Q: What does HSE06 give for MnRuLaSi2 (C2) (remark: doubtful: it includes the strain energy of another functional's geometry)?
A: The ΔE vs. I-4m2 order is 11.70 meV atom⁻¹.

Q: What does PET-MAD-S 1.6 (machine-learned potential) give for Pb4SSe2Te (Fmmm)?
A: The ΔE vs. I-4m2 order is -7.955 meV atom⁻¹.

Task: estimate the PBEsol result for Zn2MgS3 (C222_1).
Answer: ΔE vs. I-4m2 order -1.021 meV atom⁻¹

Task: estimate the optB88-vdW result for Ga2ZnBaGe (F222) (F222 ordering) (remark: doubtful: it includes the strain energy of another functional's geometry).
Answer: ΔE vs. I-4m2 order -9.105 meV atom⁻¹

Q: What does HSE06 give for Al2Ga2InP5 (C222)?
A: The ΔE vs. I-4m2 order is -4.170 meV atom⁻¹.

Q: What does PBEsol give for NiTiSrAs2 (F222)?
A: The ΔE vs. I-4m2 order is 61.15 meV atom⁻¹.

Q: What does HSE06 give for NiMnSrGe2 (F222) (F222 ordering) (remark: doubtful: it includes the strain energy of another functional's geometry)?
A: The ΔE vs. I-4m2 order is -16.94 meV atom⁻¹.

Task: estimate the optPBE-vdW result for NiCuSrP2 (F222) (F222 ordering) (remark: doubtful: it includes the strain energy of another functional's geometry).
Answer: ΔE vs. I-4m2 order -4.487 meV atom⁻¹

Q: What does MS-PBEl give for Ga2ZnMgBa (C2) (remark: doubtful: it includes the strain energy of another functional's geometry)?
A: The ΔE vs. I-4m2 order is -6.113 meV atom⁻¹.

Q: What does HSE06 give for InAg2SbSe4 (Cccm) (remark: doubtful: it includes the strain energy of another functional's geometry)?
A: The ΔE vs. I-4m2 order is -10.44 meV atom⁻¹.

Q: What does HISS give for BaFeCoP2 (F222) (remark: doubtful: it includes the strain energy of another functional's geometry)?
A: The ΔE vs. I-4m2 order is 2.634 meV atom⁻¹.

Q: What does r2SCAN-L give for CuKCsBrCl6 (P4_2/mmc) (remark: doubtful: it includes the strain energy of another functional's geometry)?
A: The ΔE vs. I-4m2 order is 2.531 meV atom⁻¹.

Q: What does PET-OMat-S (machine-learned potential) give for ZnMgSrSi2 (P4/nmm)?
A: The ΔE vs. I-4m2 order is -13.20 meV atom⁻¹.

Q: What does LDA give for NiFeCaSi2 (F222) (remark: doubtful: it includes the strain energy of another functional's geometry)?
A: The ΔE vs. I-4m2 order is -3.724 meV atom⁻¹.

Task: estimate the r2SCAN result for PtPdLaGe2 (C2) (remark: doubtful: the cells may differ in a second way, such as a distortion that only some of them made, so their differences needn't come from the stated change).
Answer: ΔE vs. I-4m2 order -1.610 meV atom⁻¹

Task: estimate the BEEF-vdW result for Ga2In2BAs5 (Imm2) (Imm2 ordering, 60% unlike pairs) (remark: doubtful: it includes the strain energy of another functional's geometry).
Answer: ΔE vs. I-4m2 order -3.497 meV atom⁻¹

Q: What does HSE06 give for CdNaRbTe2 (P2/m) (remark: doubtful: it includes the strain energy of another functional's geometry)?
A: The ΔE vs. I-4m2 order is -18.20 meV atom⁻¹.

Q: What does vdW-DF2 give for Ga2ZrHf (C2) (remark: doubtful: it includes the strain energy of another functional's geometry)?
A: The ΔE vs. I-4m2 order is -1.997 meV atom⁻¹.